{"compound": "Ti substitution for Al at the coincidence-lattice interface between NiAl(110) and O-terminated α-quartz SiO2(0001)", "system": "most stable site, one solute atom per 1.74 nm², matched at 15:8 surface cells, rotated by 30°, SiO2 strained by 2.9% and 0.8%", "method": "r2SCAN", "remark": "an idealized interface, with no sites tried inside the SiO2; the partner has distorted", "distance between the titanium solute and its closest oxygen neighbor [Å]": 2.01, "distance between the titanium solute and its closest nickel neighbor [Å]": 2.53, "QTAIM charge of the Ti solute [e]": 1.62, "Hirshfeld spin moment of the Ti solute [μB]": 0.00, "volume of the Voronoi polyhedron around the Ti solute [Å^3]": 13.9}